First-principles data

| crystal | space group | system | method | result |
|---|---|---|---|---|
| Ge3Si3N8 | P-6 | -1.6% biaxial strain in the (0001) plane | DFT-PBEsol | ΔE vs. the undeformed cell 8.734 meV atom⁻¹; average in-plane normal stress (+ tensile, − compressive) -7.597 GPa |
| SnSi5Ge6 | Pmm2 | uniaxial [010] strain of +1.5%, laterally clamped | DFT-PBEsol | ΔE vs. the undeformed cell 2.341 meV atom⁻¹; σ_uniaxial (tensile > 0) 2.226 GPa |